First-principles data

According to DFT (r2SCAN), α-BaAl<sub>2</sub>Ge<sub>2</sub> has a formation energy of -0.5 eV/atom.
At the DFT (r2SCAN) level, Rb<sub>2</sub>NiF<sub>6</sub> (rubidium hexafluoronickelate(IV)) in No. 225 shows a formation energy of -2.5 eV/atom.
At the r²SCAN+rVV10 level, Mg3BN3 in P63/m shows a formation energy of -1.1 eV/atom.
According to DFT (r2SCAN), ScZrF7 in P1 has a formation energy of -4.1 eV/atom.
At the r²SCAN+rVV10 level, Rh<sub>4</sub>Hg<sub>2</sub>B<sub>3</sub> in No. 38 shows a formation energy of -0.3 eV/atom.
At the r²SCAN+rVV10 level, LaRh<sub>2</sub>As<sub>2</sub> in No. 129 shows a formation energy of -1.1 eV/atom.
According to HSE06+D3, Be<sub>2</sub>SiAs<sub>2</sub>I<sub>2</sub> in No. 115 has a formation energy of -0.4 eV/atom.
According to r²SCAN+rVV10, SmAuSb2 in P4/nmm has a formation energy of -0.8 eV/atom.
At the optB86b-vdW level, Rb<sub>2</sub>Li<sub>4</sub>O<sub>3</sub> in No. 139 shows a formation energy of -1.6 eV/atom.
According to r²SCAN+rVV10, SrIr<sub>3</sub>B in No. 221 has a formation energy of -0.1 eV/atom.
According to DFT (r2SCAN), Nb4VSn2Ge in I4/mcm has a formation energy of -0.3 eV/atom.
According to DFT (r2SCAN), TiNi<sub>2</sub>Si<sub>2</sub> in No. 139 has a formation energy of -0.6 eV/atom.
At the DFT (r2SCAN) level, Ni<sub>5</sub>Be in No. 65 shows a formation energy of -0.1 eV/atom.
At the DFT (r2SCAN) level, Ac<sub>3</sub>Mg<sub>3</sub>Ni<sub>2</sub>Zn in No. 189 shows a formation energy of -0.2 eV/atom.
At the DFT (r2SCAN) level, D019 Mg<sub>0.75</sub>Cd<sub>0.25</sub> shows a formation energy of -0.1 eV/atom. Measurements on Mg3Cd (P63/mmc) find a formation enthalpy of -22.6 kJ/mol for Mg3Cd (DO19).
According to DFT (r2SCAN), Th<sub>2</sub>Rh<sub>2</sub>Pb in No. 71 has a formation energy of -0.8 eV/atom.